Calculations on V_O near the SiO2/Si(001) interface, model 2 (5.0 Å into the amorphous SiO2 from interface 1, total charge 0, reaction: Si-Si + H2O → Si-OH + H-Si) with HSE06 hybrid DFT (remark: one path at one site in one model; may include a change elsewhere in the stack; not checked against measurements) yield a forward barrier height of 1.33 eV, a backward barrier of 3.02 eV and an energy of reaction (final minus initial state) of -1.70 eV.
With r²SCAN+rVV10, we obtain for Au_2 cluster on monolayer MoS2 (most stable three-dimensional or standing geometry) a shortest Au-Au distance in the cluster of 2.48 Å, a nearest-neighbour distance to surface S of 2.25 Å, a Q_Bader of the cluster of -0.11 e, a net Hirshfeld spin moment of the cluster of 0.0 Bohr magnetons and an adhesion energy relative to the free cluster frozen in its supported geometry (positive = bound) of 1.53 eV.
With r²SCAN on r²SCAN+rVV10 geometries, we obtain for a Cl atom (bonded to 3 Ir of the surface) of reacted SiCl4 (split into Cl3Si (on Ir) and Cl (on Ir)) on clean Ir(111) (surface coverage 0.98 nm⁻²) (remark: other products may be lower) a ground-state partial charge on Cl from Bader analysis of -0.35 e, a Bader atomic charge q(Cl) in the core-hole final state, hole charge counted of 0.01 e and a ΔN_Bader of the adsorbate (core-hole state minus ground state, overestimates charge transfer) of 0.67.
Calculations on an adsorbed Al atom on the Lu termination of C15 Al2Lu(100) (unreconstructed, termination with the lowest surface energy) with RPBE + transition-state theory with r²SCAN vibrations (remark: the same calculation in r2SCAN missed its lab check on pure metals' adatoms; this ideal face wouldn't be stable in equilibrium) yield a log10 D_slow (defect diffusivity in cm²/s along the slower of two orthogonal surface axes, 300 °C) of -9.1.
With LAK + Landauer transport, we obtain for the (111)/(010) interphase boundary between fcc copper and FeB-structure HfSi (written bottom/top, 12:2 surface unit cells matched, mismatch strain up to 2.3%, each crystal twisted by 1° from the previous one (close-packed rows)) (remark: the same calculation in r2SCAN missed its lab check on sharp joins of pure metals; an idealized interface) a specific resistance of 4.36 fΩ m², an average electron reflection coefficient, incident from the bottom Cu of 86.4 %, a R̄ (incident from the upper HfSi) of 45.1 % and a ballistic Landauer conductance per unit area of 0.1507 ×10¹⁵ S/m².
With DFT (PBEsol), we obtain for layered hexagonal (held flat) ZnO with Mg on 16.7% of the cation sites (clamped to the wurtzite phase's (0001) plane at -3% biaxial strain, one quasi-random Zn40Mg8O48 cell) (remark: not checked against measurements) a unit-cell dimension a of 3.139 Å and a c of 5.540 Å.
With scalar-relativistic r²SCAN, we obtain for a pair of neutral In and La atoms in vacuum (lowest state found, E(AB) − E(A) − E(B)) (remark: not checked against measurements) an interatomic potential energy U(r) at r = 0.35 Å of 9905.4 eV, an interatomic potential energy U(r) at r = 0.4 Å of 6914.6 eV, an interatomic potential energy U(r) at r = 0.45 Å of 4952.5 eV, an interatomic potential energy U(r) at r = 0.5 Å of 3637.9 eV, an interatomic potential energy U(r) at r = 0.6 Å of 2007.6 eV and an interatomic potential energy U(r) at r = 0.7 Å of 1184.3 eV.
Calculations on an O atom (in O2S; bonded to S) of reacted SO2 (inserted into a surface Si-Si bond) on H-terminated Si(100)-(2×1) (one H per dimer atom) (surface coverage 0.85 nm⁻²) with r²SCAN ΔSCF on r²SCAN+rVV10 geometries (remark: not checked against measurements; other products may be lower) yield an EB(O 1s) − EB(O 1s, O bonded to S in SO2 gas) of -4.61 eV, an initial-state term of ΔEB(O 1s) relative to O attached to S in SO2 gas of -2.01 eV and an O 1s core-level shift minus its initial-state part, relative to O bonded to S in gas-phase SO2 of -2.60 eV.
With HSE06 ΔSCF, we obtain for an Al atom (bonded to 4 O at 1.75 to 1.81 Å; 4.8 Å into the amorphous Al2O3 from the interface) in a stack of Al2O3 on SiO2 (both amorphous) (remark: atoms' shifts narrowly missed their lab check; one small model of the interface; the frozen core made Al's shifts 12% off in test molecules) a core-level shift (CLS) of Al 2p from its mean binding energy at interior sites of the amorphous Al2O3 of 0.33 eV.
With PBE0-D3(BJ)//ωB97X-D3(BJ), we obtain for the gas-phase dissociative electron attachment e⁻ + SiEt2Cl2 → SiEt2Cl⁻ + Cl (remark: not checked against measurements) a 0 K thermochemical limit for the reaction of 3.40 eV.
Calculations on missing oxygen atom in amorphous In-Zn oxide with an In-to-Zn atomic ratio of 1:5 (Δμ = 0 relative to ½O2, EF = CBM, sample 5 with 150 atoms) with HSE06 hybrid DFT (remark: a learned potential made the glass; not checked against measurements) yield a min. E_f over sites (charge state +2) of 2.11 eV and a min. E_f over sites (charge state 0) of 2.25 eV.
Calculations on the dissociation of SiBr2CH3* into SiBrCH3* and Br* on the Si-terminated TiSi(210) surface (lattice parameters b < c < a) with optB88-vdW//rev-vdW-DF2 (remark: the same calculation in rev-vdW-DF2 missed its lab check) yield an Ea from the adsorbed reactant of 0.07 eV.